Calculated properties

| compound | space group | system | functional | remark | result |
|---|---|---|---|---|---|
| Be1 Fe2 Ti3 | P4/mmm, no. 123 | - | r2SCAN | - | degree of elongation of the equilibrium particle shape 1; flatness of the equilibrium crystal shape 1.036; Wulff-averaged surface energy 2.79 J m-2; E_form (5 nm NP) 0.066 eV per atom; degree of sphericity of the equilibrium crystal habit 0.96 |
| MgZn4Te5 | P3m1 | - | HSE06 | - | calculated energy gap 2.17 eV |
| S1 Sc3 | Cmcm, no. 63 | - | r2SCAN | - | E_form -0.99 eV per atom |
| Cd2 Mg1 S1 Te2(310) slab | Cmc2_1, no. 36 | - | r²SCAN+rVV10 | - | surface energy 0.41 J m-2 |
| Mg2 O8 Ti3 | P6_3mc, no. 186 | - | r2SCAN | - | volume 10.9 Å^3/atom |
| As16 S17 | P1, no. 1 | Ti_{As} defect | the study of a defect (r²SCAN+rVV10, along one configuration coordinate) | - | full width at half maximum of the defect emission at room temperature 0.37 eV; defect Huang-Rhys factor S 29.6 |
| Pd2 Pu1 Si2(112) slab | I4/mmm, no. 139 | - | r2SCAN | - | adsorption energy E_ads of H at the r2SCAN level -0.44 eV; E_ads of CO (r2SCAN) -1.205 eV; r²SCAN adsorption energy difference ΔE_H − ΔE_CO 0.77 eV |
| Al1 Ir2 O6 | P321, no. 150 | - | r2SCAN | the magnetic order is undecided | total magnetic moment per atom 0.18 μ_B/atom |